Relaxed structures from a DFT study of these cases:
- Pt on Si's site with added H near the interface of HfO2/SiO2 on Si0.75Ge0.25(001) strained to Si
- Pt on Si's site near the interface of HfO2/SiO2 on Si0.75Ge0.25(001) strained to Si

They can include metastable forms and reference structures, such as a clean host or a free molecule. Learned potentials proposed many of the starting structures, and made any amorphous part.

A periodic cell (Ge22H4Hf33O130PtSi99, charge +2), relaxed in r2SCAN:
289
Lattice="10.8885 0 0 0 10.8885 0 1.0626 -0.3853 38.1647" pbc="T T T"
O 2.852 2.804 0.125
Si 4.062 3.899 0.191
O 8.33 8.167 0.175
Si 9.492 9.303 0.169
Si 4.094 9.427 0.249
Si 1.602 1.785 0.308
Si 2.018 7.085 0.258
Si 7.224 7.005 0.378
Si 7.521 1.836 0.451
Si 9.17 3.608 0.453
Ge 2.851 0.09 1.545
Si 0.271 8.178 1.489
Si 8.535 0.093 1.627
Si 5.704 2.818 1.595
Si 3.088 5.542 1.633
Ge 5.608 8.221 1.63
Ge 8.331 5.413 1.735
Ge 0.076 2.795 1.775
Si 4.32 1.422 2.911
Si 9.833 6.827 2.932
Ge 7.042 9.654 2.948
Ge 1.579 4.25 2.975
Si 1.535 9.56 2.961
Si 6.933 4.126 3.129
Si 4.35 6.845 3.097
Si 9.777 1.329 3.172
Si 5.638 0.089 4.376
Ge 2.958 2.775 4.364
Si 8.359 2.75 4.433
Si 0.215 5.539 4.436
Si 2.928 8.238 4.369
Ge 8.43 8.2 4.352
Si 0.278 -0.007 4.471
Si 5.67 5.517 4.511
Si 1.583 6.888 5.747
Si 4.299 9.601 5.746
Si 1.605 1.407 5.797
Si 7.004 1.4 5.76
Si 4.284 4.148 5.779
Si 9.751 4.13 5.771
Si 7.06 6.876 5.814
Si 9.766 9.557 5.775
Ge 8.391 0.038 7.166
Si 2.979 0.074 7.169
Si 0.228 2.772 7.159
Ge 5.633 2.754 7.156
Ge 2.922 5.517 7.172
Si 8.433 5.513 7.168
Ge 0.201 8.182 7.188
Si 5.68 8.266 7.154
Si 9.776 1.409 8.547
Ge 7.026 4.163 8.526
Si 4.33 6.903 8.504
Si 4.303 1.403 8.578
Si 1.556 4.137 8.551
Si 9.737 6.833 8.607
Ge 1.588 9.602 8.555
Si 7.032 9.58 8.582
Si 2.976 2.83 9.9
Si 5.659 5.561 9.892
Si 11.084 0.046 9.965
Si 5.69 0.078 9.957
Ge 8.362 2.727 9.968
Si 11.11 5.472 9.962
Ge 2.982 8.21 9.986
Si 8.381 8.216 9.969
Si 1.637 1.421 11.184
Si 9.715 4.133 11.289
Si 4.434 4.152 11.263
Si 1.592 6.809 11.341
Si 7.003 6.849 11.298
Si 4.404 9.588 11.313
Si 6.952 1.444 11.444
Si 9.704 9.583 11.376
Ge 3.082 0.176 12.622
Ge 11.067 2.655 12.577
Ge 8.298 5.429 12.731
Si 3.024 5.478 12.708
Si 11.123 8.2 12.719
Pt 5.472 2.676 12.799
Ge 5.684 8.183 12.79
Si 8.281 0 12.856
Ge 1.592 4.041 13.91
Si 1.698 9.613 13.906
Si 9.777 1.293 14.074
Si 6.888 3.98 14.126
Si 9.755 6.821 14.069
Si 4.218 6.882 14.189
Si 4.447 1.275 14.372
Ge 7.014 9.485 14.41
Si 10.916 5.182 15.248
Si 0.548 0.159 15.342
Si 2.647 2.48 15.318
Si 8.682 2.92 15.339
Si 3.227 8.693 15.429
Si 5.802 5.697 15.463
Si 8.255 7.762 15.642
Si 5.047 10.275 15.612
O 9.761 4.098 15.745
O 1.535 1.379 15.789
O 7.103 6.618 15.812
H 0.761 5.787 16.374
O 3.027 3.334 16.626
O 8.155 2.161 16.672
O 11.161 10.191 16.703
O 5.088 5.402 16.886
O 2.393 8.548 16.85
H 5.351 10.573 17.039
O 8.857 8.017 17.135
Si 1.228 9.318 17.721
O 6.455 3.541 18.008
Si 7.83 2.696 18.181
Si 2.568 3.375 18.186
O 10.005 5.876 18.162
O 1.042 3.961 18.264
Si 5.301 4.638 18.302
Si 9.736 7.455 18.404
O 11.155 8.232 18.418
O 9.207 3.439 18.646
O 2.669 1.881 18.756
O 3.816 4.212 18.827
Si 10.474 4.467 18.847
O 1.949 10.249 18.817
O 7.395 1.486 19.125
O 5.956 5.561 19.449
Si 2.048 0.731 19.701
O 8.941 7.697 19.809
O 11.431 1.243 20.043
O 6.638 10.047 20.136
Si 7.501 0.522 20.416
O 10.697 4.728 20.404
O 9.102 0.246 20.567
O 2.91 0.53 21.038
Si 6.378 5.175 20.977
Si 10.36 1.009 21.212
O 7.816 4.502 21.226
Si 9.166 7.971 21.405
Hf 5.975 8.787 21.488
O 5.267 4.142 21.585
O 6.377 6.648 21.671
O 10.355 8.926 21.714
O 7.057 1.186 21.807
O 3.23 5.731 21.818
O 10.008 2.396 22.048
Hf 9.684 4.437 22.021
O 4.126 8.204 22.025
O 7.838 8.567 22.233
O 2.842 3.11 22.314
Si 3.872 4.34 22.348
O 9.294 6.561 22.252
O 1.529 7.672 22.3
O 11.002 0.251 22.492
Si 2.993 7.16 22.523
O 5.356 10.267 22.738
Hf 3.136 1.007 22.956
O 11.274 4.795 23.306
Hf 0.67 9.206 23.274
O 2.558 9.929 23.446
Hf 7.559 6.628 23.512
Hf 6.56 0.829 23.701
O 4.888 1.943 23.745
O 1.568 1.789 23.881
O 3.821 4.576 24.004
O 6.451 4.991 23.974
Hf 10.414 1.513 24.118
O 8.84 4.844 24.111
O 8.389 1.966 24.16
O 3.326 7.185 24.199
O 5.854 7.602 24.196
Hf 1.826 3.804 24.328
Hf 4.411 9.175 24.29
O 11.444 7.805 24.812
Hf 10.413 6.011 24.896
O 10.617 10.578 24.891
O 8.718 7.438 24.952
Hf 5.015 5.902 25.138
O 6.197 10.127 25.05
O 3.692 0.318 25.205
Hf 7.48 3.586 25.171
O 10.981 3.051 25.411
O 1.362 5.457 25.625
O 6.563 1.651 25.706
Hf 4.523 2.183 25.877
O 2.695 2.989 26.053
O 5.566 3.993 26.087
Hf 2.134 7.297 26.163
O 3.693 8.752 26.187
O 6.682 6.251 26.474
O 3.74 6.005 26.665
O 8.582 9.751 26.68
O 9.772 5.972 26.769
Hf 6.798 -0.268 26.915
Hf 8.278 7.569 26.943
Hf 10.5 10.401 26.943
O 1.433 0.758 27.008
O 1.258 9.1 27.021
O 7.975 3.736 27.063
Hf 2.997 10.457 27.054
O 9.904 1.435 27.185
Hf 0.917 2.698 27.307
O 4.666 0.872 27.507
O 6.479 8.789 27.711
Hf 6.489 4.899 28.045
O 1.916 6.878 28.225
O 9.954 7.925 28.177
O 7.245 1.11 28.348
O 10.369 3.891 28.361
Hf 8.855 2.474 28.526
O 2.222 3.77 28.476
O 4.883 3.647 28.61
Hf 3.357 5.454 28.643
O 8.003 6.151 28.706
Hf 9.936 5.835 28.9
O 5.203 6.368 29.004
O 2.75 9.694 29.013
O 10.599 10.315 29.031
Hf 0.816 8.494 29.124
Hf 5.576 1.859 29.349
O 0.906 1.847 29.51
Hf 5.753 8.305 29.54
O 7.277 3.449 29.557
O 5.383 10.453 29.805
O 3.713 1.483 30.062
O 11.045 6.925 30.276
O 9.253 1.86 30.431
Hf 2.341 2.947 30.351
O 2.884 5.099 30.537
O 7.372 8.194 30.523
Hf 10.88 0.473 30.734
Hf 3.58 10.335 30.662
O 9.518 4.645 30.896
O 4.385 8.444 31.045
O 0.918 9.347 31.037
O 5.841 2.475 31.393
Hf 7.911 3.222 31.536
O 1.932 0.842 31.766
O 1.042 3.672 31.81
Si 10.563 4.488 32.105
Si 7.696 8.398 32.09
O 3.49 3.367 32.227
O 7.065 4.91 32.231
Hf 11.147 7.849 32.269
O 9.869 0.076 32.438
O 2.376 7.197 32.419
O 9.155 7.84 32.376
O 7.441 9.944 32.471
Hf 2.497 5.17 32.597
Si 4.819 2.584 32.658
O 7.798 1.703 32.81
O 11.216 5.798 32.779
O 6.485 7.579 32.907
O 3.208 9.825 32.861
Si 8.395 0.235 33.07
Si 2.74 0.461 33.144
O 4.249 1.115 33.075
O 4.711 5.927 33.099
Hf 4.045 7.938 33.093
O 9.75 3.572 33.218
Si 6.36 5.927 33.231
O 5.433 3.314 33.992
O 11.208 8.703 34.079
O 1.922 0.77 34.474
O 2.415 5.174 34.578
O 8.255 0.049 34.705
O 7.176 5.833 34.655
Si 9.97 3.427 34.862
O 3.41 7.599 34.977
O 11.496 2.881 35.228
O 8.79 2.5 35.441
O 9.631 4.902 35.429
O 9.259 7.465 35.414
O 3.482 2.544 35.511
Si 5.107 2.795 35.505
Si 10.764 8.126 35.497
Si 1.948 1.965 35.567
Si 8.485 6.054 35.588
Si 2.432 6.437 35.573
Si 7.798 1.234 35.691
O 6.186 1.569 35.683
O 11.822 6.977 35.918
O 5.443 3.801 36.766
O 10.81 9.22 36.752
O 1.851 1.288 37.053
O 2.858 5.866 37.059
O 7.877 5.991 37.111
O 8.112 0.766 37.213
H 5.808 9.619 37.213
H 10.77 3.696 37.331
O 4.046 7.936 37.974

A periodic cell (Ge22H4Hf33O130PtSi99, charge +2), relaxed in r2SCAN:
289
Lattice="10.8885 0 0 0 10.8885 0 1.0626 -0.3853 38.1647" pbc="T T T"
O 2.828 2.765 0.121
Si 4.035 3.863 0.192
O 8.307 8.131 0.173
Si 9.466 9.27 0.169
Si 4.064 9.391 0.243
Si 1.574 1.752 0.299
Si 1.987 7.046 0.253
Si 7.49 1.798 0.443
Si 9.135 3.571 0.447
Si 7.199 6.97 0.372
Ge 2.814 0.05 1.536
Si 0.237 8.134 1.485
Si 8.498 0.054 1.62
Si 5.668 2.771 1.59
Si 3.052 5.502 1.63
Ge 5.576 8.179 1.623
Ge 8.295 5.372 1.732
Ge 10.93 2.755 1.766
Si 4.283 1.372 2.907
Si 9.801 6.782 2.926
Ge 7.008 9.612 2.939
Ge 1.543 4.207 2.968
Si 1.503 9.514 2.951
Si 6.894 4.078 3.117
Si 4.317 6.802 3.088
Si 9.741 1.288 3.161
Ge 8.389 8.153 4.343
Si 5.595 0.033 4.37
Ge 2.916 2.728 4.357
Si 8.315 2.703 4.42
Si 0.175 5.494 4.434
Si 2.889 8.19 4.36
Si 5.628 5.462 4.499
Si 0.236 10.834 4.455
Si 6.961 1.349 5.744
Si 1.55 6.838 5.741
Si 4.265 9.532 5.744
Si 1.561 1.356 5.782
Si 4.241 4.099 5.773
Si 9.703 4.081 5.757
Si 7.023 6.814 5.795
Si 9.731 9.506 5.761
Si 2.937 0.022 7.145
Ge 8.337 -0.025 7.144
Ge 5.596 2.706 7.143
Si 11.057 2.716 7.14
Si 5.634 8.171 7.149
Ge 2.876 5.463 7.172
Si 8.395 5.47 7.16
Ge 11.052 8.134 7.178
Si 4.262 1.345 8.548
Si 9.717 1.348 8.521
Si 1.485 4.085 8.528
Ge 6.991 4.116 8.512
Si 4.296 6.805 8.537
Si 6.992 9.484 8.544
Ge 1.558 9.553 8.54
Si 9.704 6.787 8.602
Si 2.897 2.763 9.848
Si 5.66 -0.009 9.886
Si 11.02 -0.014 9.929
Ge 8.324 2.686 9.95
Si 5.618 5.439 9.941
Si 11.061 5.424 9.969
Ge 2.944 8.16 9.977
Si 8.334 8.152 9.969
Si 1.556 1.369 11.134
Si 6.858 1.368 11.345
Si 4.331 3.974 11.285
Si 9.661 4.088 11.302
Si 1.56 6.766 11.339
Si 6.97 6.775 11.308
Si 4.376 9.545 11.284
Si 9.66 9.543 11.365
Ge 3.005 0.139 12.549
Ge 11.061 2.649 12.574
Si 3.044 5.473 12.709
Si 11.07 8.146 12.722
Si 8.28 0.043 12.813
Pt 5.766 2.848 12.797
Ge 8.251 5.373 12.778
Ge 5.698 8.185 12.774
Ge 1.56 4.093 13.881
Si 1.653 9.589 13.859
Si 9.764 1.333 14.089
Si 4.397 1.43 14.062
Si 9.699 6.802 14.116
Si 4.261 6.902 14.197
Si 6.948 4.057 14.434
Ge 7.047 9.544 14.352
Si 2.671 2.55 15.244
Si 0.574 0.173 15.306
Si 10.956 5.223 15.29
Si 3.264 8.79 15.358
Si 5.074 10.471 15.407
Si 8.779 2.967 15.459
Si 5.84 5.815 15.58
O 1.652 1.347 15.665
Si 8.26 7.869 15.681
O 9.934 4.063 15.883
O 7.011 6.875 15.98
H 0.876 5.878 16.337
O 3.053 3.337 16.594
O 11.231 10.26 16.71
H 5.348 -0.025 16.818
O 8.268 2.143 16.762
O 2.495 8.663 16.817
O 5.058 5.498 16.96
O 8.954 8.119 17.133
Si 1.305 9.372 17.707
O 6.5 3.599 17.946
O 10.059 5.923 18.138
Si 7.861 2.746 18.224
Si 2.595 3.38 18.16
O 1.076 3.987 18.258
Si 5.323 4.657 18.318
Si 9.817 7.508 18.389
O 11.253 8.252 18.384
O 2.681 1.883 18.721
O 9.222 3.511 18.701
O 3.848 4.185 18.828
Si 10.514 4.518 18.847
O 1.998 10.264 18.849
O 7.37 1.586 19.201
O 5.983 5.549 19.481
Si 2.086 0.758 19.708
O 9.018 7.737 19.795
O 0.581 1.273 20.051
O 6.662 10.09 20.146
Si 7.524 0.562 20.44
O 10.743 4.793 20.402
O 9.13 0.293 20.546
O 2.954 0.58 21.043
Si 6.401 5.186 21.009
Si 10.388 1.042 21.21
O 7.843 4.525 21.263
Si 9.204 7.999 21.398
Hf 5.999 8.818 21.49
O 5.292 4.151 21.615
O 6.394 6.67 21.68
O 10.383 8.962 21.72
O 7.105 1.196 21.85
O 3.261 5.755 21.821
O 10.037 2.43 22.047
Hf 9.728 4.473 22.015
O 4.15 8.23 22.029
O 9.326 6.592 22.249
O 7.866 8.588 22.216
O 2.858 3.138 22.332
O 1.553 7.695 22.303
Si 3.891 4.364 22.363
O 11.021 0.28 22.493
Si 3.017 7.184 22.525
O 5.382 10.289 22.749
Hf 3.162 1.034 22.968
O 11.303 4.822 23.313
Hf 0.695 9.231 23.279
O 2.581 9.955 23.447
Hf 7.587 6.65 23.506
Hf 6.581 0.845 23.729
O 4.911 1.966 23.762
O 1.589 1.808 23.892
O 3.839 4.603 24.017
O 6.476 5.017 23.978
Hf 10.433 1.535 24.118
O 8.867 4.868 24.109
O 8.412 1.988 24.175
O 3.349 7.21 24.201
O 5.881 7.625 24.199
Hf 1.849 3.824 24.339
Hf 4.433 9.193 24.293
O 11.467 7.824 24.814
Hf 10.434 6.032 24.901
O 10.634 10.596 24.89
O 8.738 7.457 24.956
Hf 5.041 5.927 25.141
O 6.215 10.14 25.065
O 3.713 0.338 25.214
Hf 7.506 3.61 25.172
O 10.997 3.073 25.415
O 1.381 5.475 25.636
O 6.586 1.667 25.725
Hf 4.545 2.203 25.895
O 2.715 3.005 26.061
O 5.59 4.013 26.085
Hf 2.155 7.314 26.166
O 3.713 8.77 26.192
O 6.7 6.266 26.48
O 3.761 6.022 26.667
O 8.598 9.763 26.687
O 9.785 5.983 26.772
Hf 6.813 -0.26 26.93
Hf 8.293 7.582 26.947
Hf 10.516 10.416 26.941
O 1.448 0.771 27.006
O 1.272 9.112 27.024
O 7.994 3.75 27.068
Hf 3.013 10.472 27.058
O 9.917 1.448 27.185
Hf 0.928 2.709 27.308
O 4.686 0.878 27.516
O 6.496 8.794 27.718
Hf 6.501 4.906 28.044
O 1.934 6.892 28.229
O 9.966 7.931 28.184
O 7.263 1.115 28.362
O 10.383 3.9 28.366
Hf 8.868 2.484 28.53
O 2.232 3.777 28.477
O 4.895 3.644 28.594
Hf 3.367 5.46 28.639
O 8.014 6.158 28.708
Hf 9.945 5.842 28.903
O 5.213 6.367 29.007
O 2.759 9.706 29.018
O 10.61 10.323 29.028
Hf 0.826 8.501 29.126
Hf 5.588 1.867 29.35
O 0.913 1.852 29.507
Hf 5.759 8.304 29.541
O 7.283 3.453 29.559
O 5.396 10.454 29.808
O 3.723 1.488 30.061
Hf 2.348 2.95 30.348
O 11.057 6.926 30.278
O 9.263 1.868 30.435
O 2.898 5.1 30.535
O 7.375 8.181 30.524
Hf 10.886 0.476 30.733
Hf 3.596 10.341 30.664
O 9.517 4.651 30.896
O 4.391 8.445 31.047
O 0.913 9.349 31.04
O 5.842 2.481 31.394
Hf 7.915 3.223 31.537
O 1.936 0.842 31.76
O 1.043 3.677 31.802
Si 10.563 4.489 32.103
Si 7.695 8.392 32.09
O 3.486 3.364 32.227
O 7.062 4.91 32.227
Hf 11.144 7.85 32.269
O 9.868 0.073 32.432
O 2.373 7.199 32.417
O 9.153 7.835 32.38
O 7.438 9.941 32.458
Hf 2.495 5.17 32.589
Si 4.817 2.584 32.657
O 7.795 1.698 32.805
O 11.214 5.797 32.781
O 6.482 7.577 32.91
O 3.208 9.823 32.861
Si 8.393 0.229 33.06
Si 2.739 0.459 33.138
O 4.249 1.112 33.069
O 4.706 5.925 33.092
Hf 4.041 7.936 33.093
O 9.747 3.566 33.21
Si 6.354 5.924 33.226
O 5.424 3.312 33.995
O 11.2 8.696 34.083
O 1.912 0.762 34.463
O 2.41 5.16 34.569
O 8.248 0.036 34.693
O 7.164 5.822 34.651
Si 9.96 3.415 34.855
O 3.405 7.584 34.977
O 11.485 2.871 35.224
O 8.78 2.486 35.433
O 9.62 4.888 35.424
O 9.249 7.448 35.412
O 3.47 2.528 35.508
Si 5.095 2.781 35.502
Si 10.753 8.11 35.495
Si 1.935 1.952 35.56
Si 8.474 6.038 35.583
Si 2.424 6.42 35.566
Si 7.786 1.219 35.678
O 6.175 1.555 35.671
O 11.814 6.961 35.911
O 5.425 3.777 36.772
O 10.792 9.196 36.757
O 1.83 1.265 37.041
O 2.839 5.833 37.05
O 7.859 5.963 37.102
O 8.094 0.739 37.197
H 5.775 9.581 37.205
H 10.735 3.66 37.326
O 4.013 7.9 37.975

A periodic cell (Ge22H4Hf33O130PtSi99), relaxed in r2SCAN:
289
Lattice="10.8885 0 0 0 10.8885 0 1.0626 -0.3853 38.1647" pbc="T T T"
O 2.813 2.793 0.067
O 8.28 8.167 0.114
Si 4.021 3.889 0.21
Si 9.448 9.299 0.186
Si 1.567 1.775 0.32
Si 1.97 7.087 0.285
Si 4.035 9.422 0.265
Si 7.178 7.009 0.39
Si 7.47 1.839 0.477
Si 9.111 3.607 0.473
Ge 2.798 0.087 1.536
Si 0.212 8.167 1.486
Si 8.481 0.086 1.61
Si 5.643 2.81 1.601
Si 3.047 5.535 1.62
Ge 5.556 8.212 1.609
Ge 10.924 2.786 1.748
Ge 8.272 5.422 1.728
Si 4.257 1.415 2.932
Ge 6.983 9.658 2.941
Ge 1.529 4.246 2.972
Si 9.776 6.827 2.951
Si 1.483 9.553 2.956
Si 6.876 4.131 3.127
Si 4.305 6.836 3.089
Si 9.722 1.327 3.151
Ge 2.884 2.772 4.349
Si 2.876 8.222 4.344
Ge 8.368 8.212 4.32
Si 0.204 -0.016 4.443
Si 5.582 0.08 4.356
Si 8.305 2.746 4.409
Si 0.178 5.54 4.411
Si 5.616 5.52 4.508
Si 6.949 1.395 5.745
Si 9.704 4.133 5.741
Si 1.535 6.883 5.743
Si 4.245 9.577 5.729
Si 1.508 1.402 5.776
Si 4.22 4.142 5.768
Si 7.006 6.907 5.799
Si 9.708 9.548 5.769
Si 2.878 0.042 7.092
Ge 8.33 0.029 7.142
Ge 5.577 2.751 7.119
Si 8.412 5.557 7.099
Si 11.016 2.757 7.156
Ge 2.867 5.512 7.154
Ge 11.039 8.175 7.167
Si 5.625 8.272 7.16
Ge 6.999 4.22 8.424
Si 4.187 1.367 8.473
Si 1.467 4.136 8.517
Si 4.275 6.891 8.509
Si 9.662 1.401 8.573
Si 9.69 6.84 8.605
Ge 1.52 9.6 8.55
Si 6.97 9.612 8.597
Si 2.88 2.786 9.803
Si 5.624 5.524 9.841
Si 5.589 0.145 9.904
Ge 8.236 2.792 9.931
Si 11.011 0.038 9.954
Si 11.055 5.461 9.959
Ge 2.941 8.215 9.964
Si 8.314 8.207 9.966
Si 4.5 3.908 11.104
Si 1.595 1.393 11.168
Si 6.306 2.029 11.19
Si 9.665 4.098 11.295
Si 1.63 6.735 11.321
Si 6.975 6.785 11.299
Si 4.381 9.598 11.293
Si 9.662 9.556 11.378
Ge 11.051 2.639 12.549
Ge 3.069 0.168 12.589
Si 3.147 5.348 12.624
Ge 8.259 5.364 12.747
Si 11.12 8.131 12.69
Ge 5.687 8.175 12.742
Si 8.312 -0.059 12.946
Pt 6.724 1.691 13.421
Ge 1.646 4.009 13.855
Si 1.704 9.56 13.864
Si 9.829 1.299 14.135
Si 9.761 6.756 14.078
Si 4.532 1.299 14.229
Si 4.285 6.81 14.157
Si 6.983 3.906 14.309
Ge 7.052 9.401 14.43
Si 2.777 2.49 15.242
Si 11.037 5.182 15.239
Si 0.655 0.147 15.316
Si 8.834 2.966 15.434
Si 3.252 8.643 15.362
Si 5.851 5.647 15.483
Si 5.041 10.268 15.515
O 1.763 1.288 15.702
Si 8.283 7.705 15.663
O 10 4.05 15.885
O 7.129 6.58 15.906
H 0.916 5.848 16.316
O 3.075 3.326 16.601
O 11.268 10.244 16.731
O 8.322 2.155 16.763
O 2.459 8.539 16.831
O 5.093 5.395 16.91
H 5.303 10.606 16.945
O 8.912 8.003 17.152
Si 1.312 9.317 17.703
O 6.545 3.564 18.018
Si 7.914 2.715 18.222
Si 2.634 3.341 18.155
O 10.102 5.882 18.18
O 1.118 3.943 18.303
Si 5.349 4.622 18.298
Si 9.812 7.46 18.395
O 11.22 8.251 18.42
O 2.716 1.842 18.726
O 9.268 3.465 18.755
O 3.885 4.143 18.84
Si 10.558 4.476 18.863
O 2.033 10.202 18.853
O 7.437 1.526 19.183
O 5.978 5.549 19.468
Si 2.11 0.706 19.686
O 9.016 7.689 19.817
O 0.603 1.22 20.043
O 6.684 10.059 20.155
Si 7.552 0.53 20.436
O 10.778 4.76 20.43
O 9.151 0.242 20.585
O 2.965 0.547 21.043
Si 6.402 5.171 20.986
Si 10.418 1.007 21.208
O 7.846 4.517 21.263
Si 9.21 7.966 21.407
Hf 6.011 8.787 21.485
O 5.299 4.138 21.612
O 6.394 6.646 21.683
O 7.113 1.178 21.839
O 3.264 5.737 21.829
O 10.377 8.938 21.751
O 10.057 2.396 22.047
Hf 9.732 4.443 22.006
O 4.158 8.212 22.043
O 7.869 8.553 22.228
O 2.864 3.119 22.33
O 9.34 6.564 22.271
O 1.56 7.678 22.313
Si 3.899 4.344 22.359
O 11.062 0.26 22.497
Si 3.024 7.166 22.532
O 5.4 10.261 22.748
Hf 3.163 1.014 22.956
O 11.301 4.794 23.322
Hf 0.704 9.214 23.288
Hf 7.59 6.62 23.507
O 2.594 9.935 23.455
Hf 6.591 0.827 23.717
O 4.917 1.941 23.752
O 1.602 1.794 23.899
O 3.846 4.58 24.017
O 6.477 4.992 23.987
Hf 10.446 1.52 24.114
O 8.868 4.847 24.124
O 8.422 1.971 24.174
O 3.354 7.188 24.209
O 5.885 7.6 24.207
Hf 1.854 3.808 24.343
Hf 4.444 9.175 24.294
O 11.47 7.811 24.823
Hf 10.435 6.018 24.901
O 10.636 10.584 24.893
O 8.735 7.44 24.958
Hf 5.044 5.906 25.148
O 6.223 10.127 25.066
O 3.721 0.322 25.219
Hf 7.511 3.59 25.178
O 11.006 3.049 25.421
O 1.384 5.462 25.637
O 6.591 1.653 25.718
Hf 4.548 2.185 25.885
O 2.723 2.991 26.067
O 5.593 3.995 26.095
Hf 2.16 7.3 26.175
O 3.717 8.756 26.195
O 6.7 6.257 26.486
O 3.763 6.007 26.671
O 8.601 9.756 26.689
O 9.792 5.979 26.774
Hf 6.818 -0.261 26.931
Hf 8.297 7.573 26.95
Hf 10.521 10.405 26.95
O 1.453 0.758 27.007
O 1.28 9.104 27.029
O 7.999 3.744 27.071
Hf 3.018 10.459 27.063
O 9.921 1.437 27.197
Hf 0.936 2.697 27.32
O 4.692 0.874 27.515
O 6.492 8.797 27.721
Hf 6.508 4.901 28.053
O 1.946 6.889 28.233
O 9.973 7.931 28.181
O 7.265 1.117 28.361
O 10.389 3.898 28.363
Hf 8.875 2.481 28.54
O 2.237 3.775 28.48
O 4.9 3.655 28.612
Hf 3.378 5.453 28.654
O 8.021 6.159 28.709
Hf 9.953 5.838 28.912
O 5.222 6.371 29.011
O 2.766 9.708 29.025
O 10.615 10.319 29.033
Hf 0.832 8.498 29.137
Hf 5.592 1.868 29.364
O 0.916 1.85 29.502
Hf 5.756 8.312 29.548
O 7.293 3.455 29.562
O 5.404 10.471 29.819
O 3.721 1.495 30.053
O 11.066 6.923 30.273
O 9.274 1.871 30.436
Hf 2.345 2.954 30.359
O 2.895 5.099 30.539
O 7.374 8.192 30.523
Hf 10.89 0.476 30.743
Hf 3.6 10.351 30.677
O 9.525 4.66 30.886
O 4.389 8.457 31.045
O 0.91 9.349 31.045
O 5.838 2.497 31.394
Hf 7.918 3.233 31.552
O 1.936 0.847 31.754
O 1.038 3.676 31.806
Si 10.561 4.495 32.106
Si 7.697 8.39 32.093
O 3.482 3.366 32.227
O 7.056 4.92 32.219
Hf 11.15 7.857 32.295
O 9.866 0.079 32.433
O 2.376 7.202 32.414
O 9.157 7.826 32.359
O 7.448 9.937 32.467
Hf 2.497 5.173 32.613
Si 4.817 2.592 32.666
O 7.788 1.692 32.78
O 11.218 5.801 32.778
O 6.48 7.579 32.903
O 3.199 9.828 32.855
O 4.25 1.107 33.04
Si 8.392 0.233 33.075
Si 2.735 0.467 33.144
O 4.703 5.931 33.089
Hf 4.037 7.941 33.113
O 9.729 3.579 33.199
Si 6.353 5.926 33.234
O 5.421 3.321 33.995
O 11.179 8.721 34.08
O 1.903 0.775 34.456
O 2.416 5.183 34.575
O 7.161 5.828 34.648
O 8.24 0.057 34.7
Si 9.949 3.43 34.862
O 3.394 7.597 34.968
O 11.476 2.88 35.196
O 8.753 2.506 35.399
O 9.614 4.912 35.401
O 9.234 7.467 35.383
O 3.458 2.544 35.467
Si 5.085 2.798 35.519
Si 10.733 8.137 35.509
O 6.158 1.56 35.649
Si 1.927 1.961 35.572
Si 8.465 6.057 35.602
Si 2.412 6.438 35.592
Si 7.771 1.238 35.699
O 11.794 6.972 35.871
O 5.421 3.795 36.767
O 10.789 9.217 36.753
O 1.828 1.276 37.036
O 2.818 5.87 37.063
O 7.851 5.985 37.103
O 8.084 0.786 37.207
H 5.745 9.614 37.222
H 10.669 3.665 37.321
O 3.979 7.942 37.956
